PET-MAD-S 1.6 (machine-learned potential) run on Ca₂BrF₃ (Pn3̄m) (remark: doubtful: the cell and its end members may not have kept one structure) finished: ΔH_mix relative to CaF₂ (Fm3̄m) and CaBr₂ (Fm3̄m) = 364.8 meV/atom
PBEsol+D3(BJ) run on CaBrF (F4̄3m) (remark: doubtful: the cell and its end members may not have kept one structure) finished: ΔH_mix relative to CaF₂ (Fm3̄m) and CaBr₂ (Fm3̄m) = 358.9 meV/atom